## monoclinic Ag7Au2Ga2 [C2/m, monoclinic], (010) surface, 8.0 Å thick
MACE-MPA-0 (machine-learned potential) results
surface energy per unit area: 0.8 J m⁻²

## orthorhombic AlGa2Sr [Pnma, orthorhombic], (010) surface, 10.4 Å thick
GGA-PBEsol results
surface energy per unit area: 1.0 J m⁻²